Calculated properties

Task: estimate the LAK on r²SCAN geometries result for an O atom (neighbours Zn at 1.98 Å (which has 5 O), In at 2.06 Å (5 O), In at 2.18 Å (5 O); 3.78 Å from the defect) at an O vacancy holding one H (charge -1; as H on metal; the missing O was bonded to 3 In; nearest metals In at 1.5 Å, In at 2.2 Å, Ga at 2.5 Å, In at 2.7 Å and In at 3.5 Å) in amorphous In-Ga-Zn oxide (In:Ga:Zn = 3:1:2) (remark: such values missed their lab check; a learned potential made the glass; it may ionize in a larger cell; metals trap two of the electrons, and in HSE06 such forms are almost never as stable as charge +1; includes a lasting rearrangement of the glass).
Answer: quadrupole coupling C_Q of ¹⁷O 4.92 MHz and field-gradient asymmetry η 0.49

Q: What does ωB97M-V//ωB97X-D3(BJ) give for the gas-phase dissociation SnEt3Cl⁺ → SnEt2Cl⁺ + C2H5 (remark: not checked against measurements)?
A: The dissociation energy at 0 K is 1.06 eV.